First-principles data

cubic HfAgCuIn (F-43m, cubic), (110) face, thickness t = 13.8 Å by DFT-LDA (remark: doubtful: it includes the strain energy of another functional's geometry) => surface energy σ 1.6 J/m²
orthorhombic LaAuZn2 (Cmcm, orthorhombic), (001) face, thickness t = 13.5 Å by r2SCAN+D3(BJ)-ATM (remark: doubtful: it includes the strain energy of another functional's geometry) => surface energy σ 1.3 J/m²
rhombohedral SrMg2Zn2In2 (R-3m, rhombohedral), (11-20) face, thickness t = 4.6 Å by HSE (remark: doubtful: it includes the strain energy of another functional's geometry) => surface energy σ 0.7 J/m²
Ba5Sb4 (Cmce), (001) surface, 18.0 Å film by r²SCAN => surface energy σ 0.4 J/m²
hexagonal CaHgO2 (P63/mmc, hexagonal), (11-20) face, thickness t = 8.9 Å by HISS (remark: doubtful: it includes the strain energy of another functional's geometry) => surface energy σ 0.6 J/m²
rhombohedral CoPtF6 (R-3, rhombohedral), (10-10) face, thickness t = 5.8 Å by MACE-MPA-0 (machine-learned potential) => surface energy σ 0.5 J/m²
FeNb2O6 (C2/m), (001) surface, 17.9 Å film by r²SCAN => surface energy σ 1.1 J/m²
orthorhombic Mg8Au3Sn2 (Cmmm, orthorhombic), (010) face, thickness t = 13.7 Å by PET-MAD-S 1.6 (machine-learned potential) => surface energy σ 0.8 J/m²
trigonal CoAu3Al6 (P3m1, trigonal), (11-20) face, thickness t = 4.2 Å by MACE-MPA-0 (machine-learned potential) => surface energy σ 1.0 J/m²
Ru4CuAl5 (P4/mmm), (110) surface, 8.5 Å film by PET-OMAD-S (machine-learned potential) => surface energy σ 2.2 J/m²
CoCu (R-3m), (11-20) surface, 5.0 Å film by PBEsol+SOC (remark: doubtful: it includes the strain energy of another functional's geometry) => surface energy σ 2.4 J/m²
Ta4CoP (P4/mcc), (101) surface, 5.7 Å film by HSE (remark: doubtful: it includes the strain energy of another functional's geometry) => surface energy σ 2.8 J/m²
rhombohedral indium sulfide (R-3c, rhombohedral), (10-10) face, thickness t = 7.6 Å by GGA-PBEsol => surface energy σ 0.3 J/m²
tetragonal Hf2NiAg3 (P4mm, tetragonal), (110) face, thickness t = 9.7 Å by HSE (remark: doubtful: it includes the strain energy of another functional's geometry) => surface energy σ 1.5 J/m²
tetragonal Ca4ZnAl (P4/mmm, tetragonal), (110) face, thickness t = 13.0 Å by HSE (remark: doubtful: it includes the strain energy of another functional's geometry) => surface energy σ 0.6 J/m²
tetragonal Ca5Ag4Zn (P4/mmm, tetragonal), (110) face, thickness t = 5.2 Å by MACE-MPA-0 (machine-learned potential) => surface energy σ 0.5 J/m²